First-principles data

Calculations on Al17P18H3 (R3m) with DD-r2SCANH yield a DD-r2SCANH minimum direct gap minus fundamental gap of 0.09 eV.

With r2SCAN, we obtain for intermetallic ThRh3Au2 (P-3m1) a net magnetic moment μ of 0.00 μB/atom.